According to DFT (PBEsol), ScZr₅ (P-62m, no. 189) has a formation energy per atom of -0.02 eV atom⁻¹. According to PET-OMat-S (machine-learned potential), Nb3WSn2 (Amm2) has a G_VRH of 74.50 GPa, a Hill-averaged Young's modulus of 192.7 GPa, a Poisson's ratio from the Hill-averaged bulk and shear moduli of 0.293, a longitudinal sound velocity v_l (polycrystalline) of 4.992 km s⁻¹, a polycrystalline transverse sound velocity of 2.699 km s⁻¹ and an elastic Debye temperature θ_D of 336.4 K. As measured, NbNi (phase not stated) has a formation enthalpy of -45.2 kJ/mol. According to RPA@r2SCAN, NbNi (P4/nmm, no. 129) has a formation energy per atom of -0.14 eV atom⁻¹. According to WC, Pd₃Zn (Pm-3m, no. 221) ((001) plane strained biaxially by +1.5%, remaining dimensions unchanged) has an electronic density of states near the Fermi level (within about 0.2 eV) of 1.060 states/eV per atom, a mean magnitude of the group velocity on the Fermi surface of 3.475 10⁵ m/s, a strain energy E_s of 7.890 meV atom⁻¹ and an average in-plane stress (tensile positive) of 5.228 GPa. At the DFT (LDA) level, MgGa₂SiP₄ (I-42m, no. 121) (remark: doubtful: it includes the strain energy of another functional's geometry) shows a formation energy per atom of -0.39 eV atom⁻¹. At the DFT (PBEsol) level, FeNiF6 (R-3) shows an electronic density of states near the Fermi level (within about 0.2 eV) of 0.724 states/eV per atom, a near-E_F spin polarization of 99.93 %, a G_VRH of 33.88 GPa, a Hill-averaged Young's modulus of 74.96 GPa, an elastic stiffness constant C11 of 64.76 GPa and an elastic stiffness constant C12 of -11.59 GPa. According to PET-OMat-S (machine-learned potential), BaMgZrSe₄ (P4/nbm, no. 125) ((001) plane strained biaxially by +2.4%, remaining dimensions unchanged) has a strain energy E_s of 5.560 meV atom⁻¹ and an average in-plane stress (tensile positive) of 1.062 GPa. At the SevenNet-l3i5 (machine-learned potential) level, K2NiF4-type Sr₂MnO₄ (+1.2% biaxial strain parallel to (100)) (remark: not the ground state) shows a lowest optical phonon frequency at Γ (imaginary shown as negative) of 107.6 cm⁻¹.